rhombohedral C1 N1 Ti2 [R-3m], neutral titanium vacancy defect (VTi), calculated in a cell of 28 atoms by LDA → density of states within about 0.4 eV of the Fermi energy 0.224 states/eV per atom
Al4Hf3C6 [R-3m], Sn substituting for Al (site 1 of 2), 6.25% Sn by PBE → a 3.329 Å, lattice constant c 49.35 Å, ⟨d⟩ from the doped site to its 4 NNs 2.185 Å, relative change in mean atomic volume 1.101 %
MnP-type platinum silicide, (001) face, thickness t = 8.9 Å by PBEsol → surface energy 1.73 J m⁻²
Mg2SSe [P3m1], Sb substituting for Se, 1 in 9 by HSEsol → calculated maximum bandgap in the neighbourhood of the Fermi energy 1.466 eV, calculated occupied-unoccupied gap 0.711 eV, total spin magnetic moment of the cell 1 μ_B, maximum site-projected spin moment 0.317 μ_B
trigonal Cr1 Mo1 N4 W2 [P-3m1] by r²SCAN (remark: doubtful) → density of states within about 0.4 eV of the Fermi energy 0.460 states/eV per atom
tetragonal Fe1 Ni2 Pd1 [P4/mmm], neutral antisite nickel on the iron sublattice (NiFe), calculated in a cell of 32 atoms by PBEsol → density of states within about 0.4 eV of the Fermi energy 0.926 states/eV per atom, spin polarization around the Fermi energy -59.75 %, total spin magnetic moment of the cell 35.16 μ_B, maximum site-projected spin moment 3.051 μ_B
Ag1 Au1, (11-20)-oriented slab, roughly 9 Å in thickness, a {110} face of the cubic parent, outermost silver substituted with zinc by PBEsol → electron work function 4.65 eV
trigonal ordered WS0.5Se1.5 [P3m1], bismuth atom occupying a sulfur lattice site (BiS), 1/4 substitution by PBE+D3(BJ) → a 3.263 Å, lattice constant c 12.99 Å, ⟨d⟩ from the doped site to its 3 NNs 2.859 Å, relative change in mean atomic volume 3.838 %